Simulation summary

When one V atom on free-standing monolayer 1H-MoSe2 with two neighbouring empty Se columns (at the transition state for passing through) is calculated with r2SCAN+rVV10, the magnitude of z relative to the sheet midplane is 1.66 Å, the Bader charge of V is 0.95 e, the Hirshfeld magnetic moment of V is 1.72 μB, the N↑ − N↓ is 1 μB, the distance of closest approach between V and Mo atoms is 2.41 Å and the distance of closest approach between V and Se atoms is 2.55 Å. When Al(C2H5)3 adsorbed on Al/Co-terminated CoAl(110) precovered with 14.3 Al per nm² (0.91 nm² cell) is calculated with RPBE//rev-vdW-DF2 (remark: the same calculation in rev-vdW-DF2 missed its lab check on clean surfaces; an adsorbed state may be short-lived; it may split as it lands), the ΔE_ads (negative for stable adsorption) is -0.56 eV and the shift in adsorption energy vs. the clean surface (positive if weaker) is -0.31 eV. We ran PBEsol ΔSCF on r2SCAN geometries on a defect pair of a Li interstitial and a C substitutional on O in m-HfO2 (charge -1, on the O site with 4 Hf at 2.14 to 2.25 Å, atom: C with 1 Li at 2.13 Å, 4 Hf at 2.13 to 2.18 Å and 3 O at 2.67 to 2.73 Å, part of the defect) (remark: such values missed their lab check) and found that its C 1s core-level binding energy shift relative to interstitial C in charge state +4 is -11.26 eV. We ran r2SCAN+rVV10 on one CH4 molecule in a-Si:H with 10 at.% H (H12Si108 model) (at one cell's bottleneck, in a ring of 10 Si atoms, centred 2.05 Å from the nearest atom of the undisturbed glass, closest contact H to Si 1.78 Å, at the transition state) (remark: a learned potential made the glass; bonds of the glass change; a lower path may be missing) and found that its 7th highest harmonic frequency of the guest (host atoms fixed) is 1330 cm-1, its 8th highest harmonic frequency of the guest (host atoms fixed) is 1210 cm-1, its 9th highest harmonic frequency of the guest (host atoms fixed) is 1170 cm-1, its 10th highest harmonic frequency of the guest (host atoms fixed) is 700 cm-1, its 11th highest harmonic frequency of the guest (host atoms fixed) is 570 cm-1 and its 12th highest harmonic frequency of the guest (host atoms fixed) is 430 cm-1. We ran LAK on r2SCAN geometries on an In atom (bonded to 6 O; 3.20 Å from the defect) at an O vacancy (charge +2; the missing O was bonded to 2 In and 1 Zn; nearest metals Zn at 2.1 Å, In at 2.4 Å, In at 2.8 Å, Zn at 3.1 Å and Zn at 3.1 Å) in amorphous indium gallium zinc oxide with an atomic ratio of In:Ga:Zn = 2:1:3 (remark: such values missed their lab check, which had only other elements; a learned potential made the glass; includes a lasting rearrangement of the glass) and found that its nuclear quadrupole interaction constant C_Q(¹¹⁵In) is 148 MHz. When an N atom (in C6H18N3Zr; bonded to 2 C and Zr; one of 2 alike) of the adsorbed product of the step O-Zr(NEtMe)3* + NH3 → O-Zr(NH2)(NEtMe)2* + HNEtMe (earlier: Zr(NEtMe)4 binds at O-H and loses NEtMe as HNEtMe) on α-cristobalite SiO2(101) with 4.9 single silanols per nm² (coverage 0.61 per nm²) is calculated with PBEsol ΔSCF on r2SCAN+rVV10 geometries (remark: not checked against measurements; the product may have lower forms), the N 1s photoemission binding-energy shift ΔEb from the N site bonded to 2 C and Zr in an isolated TEMAZr molecule is 0.20 eV. We ran r2SCAN with HSE06 band edges on a Pt interstitial in cubic O3Sc2 (remark: a lower state may be missing; the guest may have taken a host atom's site; spin-orbit coupling matters here, and is left out; less sure for a partly filled d or f shell; the host's gap may be too narrow) and found that its transition level (0/2-) above Ev is 4.43 eV and its transition level (0/2-) below Ec is 1.26 eV. We ran r2SCAN on an O atom (of a hydroxyl; neighbours Ga at 2.06 Å (which has 5 O), In at 2.12 Å (5 O); H at 0.993 Å; 0.99 Å from the defect) at interstitial H (charge -1; as a hydroxyl; nearest metals Ga at 2.4 Å, In at 2.4 Å, Ga at 2.5 Å, Zn at 2.6 Å and Ga at 2.7 Å) in amorphous In-Ga-Zn oxide (In:Ga:Zn = 1:4:1) (remark: such values missed their lab check; a learned potential made the glass; metals trap two of the electrons, and in HSE06 such forms are almost never as stable as charge +1) and found that its ¹⁷O quadrupole coupling C_Q (eQV_zz/h) is -5.06 MHz and its EFG asymmetry parameter η is 0.83. When an O atom (bonded to 2 Ga and 1 Zn; 2.76 Å from the defect) at an O vacancy with one H 2.4 Å away (charge -1; as H on metal; the missing O was bonded to 3 Ga; the metals nearest to the vacant site are Ga at 1.5 Å, Ga at 1.7 Å, Ga at 2.1 Å, Ga at 3.1 Å and Zn at 3.4 Å) in amorphous gallium-zinc oxide (5:1 Ga:Zn) is calculated with HSE06 on r2SCAN geometries (remark: such values missed their lab check; a learned potential made the glass; metals trap two of the electrons), the ¹⁷O quadrupole coupling C_Q (eQV_zz/h) is 4.74 MHz. We ran r2SCAN-D4//ωB97X-D3(BJ) on the reactant complex of the gas-phase oxidative addition NbHCp2 + Si2H6 → NbH(SiH3)2Cp2 (2S+1 = 3) (remark: not checked against measurements) and found that its enthalpy at 298 K with respect to the infinitely separated reactants is -9.0 kJ/mol. When the gas-phase reaction CH3CH2OH + SiCl(OSiH3)3 → HCl + Si(OSiH3)3(OCH2CH3) (second reactant: a molecular model of a chloride; surface modeled: silica) is calculated with transition-state theory with Eckart tunneling on ωB97M-V//ωB97X-D3(BJ) (remark: not checked against measurements), the common logarithm of the high-pressure limiting rate coefficient in cm³ molecule⁻¹ s⁻¹ at 100 °C is -23.3, the common logarithm of the high-pressure limiting rate coefficient in cm³ molecule⁻¹ s⁻¹ at 200 °C is -21.8, the common logarithm of the high-pressure limiting rate coefficient in cm³ molecule⁻¹ s⁻¹ at 300 °C is -20.8 and the common logarithm of the high-pressure limiting rate coefficient in cm³ molecule⁻¹ s⁻¹ at 400 °C is -20.0. We ran DD-RSH-CAM on a Re substitutional on Ti in rutile (O2Ti) (remark: spin-orbit coupling matters here, and is left out; less sure for a partly filled d or f shell) and found that its triple donor level (3+/2+) above Ev is 2.15 eV and its triple donor level (3+/2+) below Ec is 1.97 eV. When acid hydrolysis of the Si–N bond in the silicon nitride cluster model SiF3-NHSiF3 by H3O⁺ in aqueous solution (3 additional explicit H₂O, etchant at 1 mol L⁻¹, associative reaction path) is calculated with B3LYP-D4/C-PCM (remark: this method missed its lab check; probably too high, as the hydronium must stay beside the bond; ωB97M-V's Si-N barriers are far below those from measured etch rates), the Gibbs free energy at 25 °C of the upper point relative to the lower point (points taken from the ωB97M-V barrier) is 44.1 kJ/mol. When a Mg interstitial in wurtzite AlN (charge state q = 0) is calculated with HSE06 (partly with r2SCAN force constants) + T-matrix (remark: not checked against measurements), the ν_res, lowest resonant scattering frequency of phonons, sharp or broad, from phase shifts is 4.3 THz. When the exchange reaction PtH3F3(g) + AlH3(g) → PtH4F2(g) + AlH2F(g) is calculated with ωB97X-D3(BJ) (remark: a species has a lower, rearranged form; a species is a high-lying triplet, not what would really form), the reaction entropy change ΔS at 298 K and a pressure of 1 bar is 17.7 J/(mol K) and the ZPE contribution to the enthalpy of reaction is -2.0 kJ/mol. We ran harmonic transition-state theory on RPBE//rev-vdW-DF2 on the reaction Ru(chd)(CO)3* → Ru(CO)3* + chd* on Ru(10-15) precovered with 11.8 H per nm² (1.69 nm² cell, chd: 1,3-cyclohexadiene) (remark: DFT didn't follow the whole path; may be too fast, as any rise to the separated fragments isn't counted) and found that its base-10 logarithm of the reaction probability per incident gas molecule at 300 °C, if not blocked by the layer is -20.0. When an In substitutional on Sn in rutile O2Sn (charge +1, spin 1, about C2v symmetry, nucleus: Sn with 6 O at 2.05 to 2.08 Å, 3.64 Å from the atom with the most spin, mean of 4 alike) is calculated with HSE06, the site spin magnetisation (Voronoi-cell integration) is -0.001 electrons. We ran r2SCAN+rVV10 on the Si(111) surface with every top-layer Si capped by one OH, after 5.2 OH per nm² are exchanged for F (surface unit cell of 1.15 nm²) and found that its broken back-bond count per simulation cell is 0. We ran PBE0-D3(BJ)//ωB97X-D3(BJ) on the homogeneous gas-phase protolytic reaction between PtF6 and HCOOH producing Pt(HCOO)F5 and HF (remark: the same calculation in ωB97M-V missed its lab check on transition metals' reaction enthalpies; strong spin-orbit coupling is left out) and found that its 298 K reaction enthalpy is -76.7 kJ/mol. When a Zn atom (bonded to 4 O; to 5 O without the defect; 2.64 Å from the defect) at an O vacancy (charge +2; the missing O was bonded to 2 In, 1 Ga and 1 Zn; nearest metals Ga at 2.1 Å, In at 2.3 Å, Zn at 2.6 Å, In at 3.1 Å and Zn at 3.3 Å) in amorphous indium gallium zinc oxide with an atomic ratio of In:Ga:Zn = 1:2:1 is calculated with r2SCAN (remark: not checked against measurements; a learned potential made the glass; without the cell's charged background, about 0.2 eV higher per unit of positive charge; with the core hole its sign may differ), the initial-state Zn 1s core-level binding energy shift relative to the Zn average in the defect-free film is 0.16 eV and the initial-state ΔBE(Zn 1s) vs. the same atom without the defect is 0.15 eV. When interstitial H near the interface of SiO2 on Ge(001) (5.6 Å into the amorphous SiO2 from interface 2, bonded to 1 O at charge +1, bonded to 1 Si at charge -1) is calculated with HSE06 (remark: one site in one model; a metastable level; this method missed its lab check), the (0/-1) charge transition level above the Ge VBM is 0.00 eV, the thermodynamic transition level (0/-1), energy below the conduction band minimum of Ge is 0.67 eV, the Fermi level above the amorphous SiO2 VBM at which charge states 0 and -1 have equal formation energy is 3.60 eV and the EC − Et (0/-1, a-SiO2) is 3.87 eV. When a free-standing 1.91 nm diameter [2-1-10] nanowire of MoP [P-6m2] (64 atoms per repeat, as Mo32P32) is calculated with RPBE on rescaled r2SCAN geometries (remark: this method missed its lab check on elements' work functions), the work function Φ is 4.35 eV. We ran rev-vdW-DF2 on an ordered monolayer of the carboxylic acid C5H10O2 (R-COOH → RCOO* + ½ H2, R = butyl) on bare Pd(111) (remark: not checked against measurements; r2SCAN+rVV10's magnetism here may be an artefact; a small difference, which magnifies errors) and found that its ΔE_rxn per additional molecule for a coverage change from 3.81 to 4.36 nm⁻² (exothermic if negative) is -0.8 eV and its ΔE_rxn per additional molecule for a coverage change from 4.36 to 5.09 nm⁻² (exothermic if negative) is 0.1 eV. When a Ga atom (bonded to 4 O; 3.54 Å from the defect) at an O vacancy holding one H (charge +1; as H on metal; the missing O was bonded to 1 Ga and 2 Zn; nearest metals Zn at 1.6 Å, Zn at 1.9 Å, Ga at 2.8 Å, Ga at 3.2 Å and Ga at 3.4 Å) in amorphous gallium-zinc oxide (1:1 Ga:Zn) is calculated with r2SCAN (remark: not checked against measurements; a learned potential made the glass; includes a lasting rearrangement of the glass; without the cell's charged background, about 0.2 eV higher per unit of positive charge; with the core hole its sign may differ), the initial-state Ga 1s core-level binding energy shift relative to the Ga average in the defect-free film is 0.05 eV and the initial-state ΔBE(Ga 1s) vs. the same atom without the defect is 0.09 eV.